rhombohedral GaInZnO₄ in R3m, rhombohedral, Ir_Zn center, ordered host, defect in charge state +3 | DFT (PBEsol) (remark: its small supercell probably lowers the symmetry) | smallest eigenvalue of the on-site force-constant matrix of Ir: 35.1 eV/Å² | Ir self-force constant in the principal direction of intermediate stiffness: 47.6 eV/Å² | Ir self-force constant along the stiffest principal axis: 47.7 eV/Å²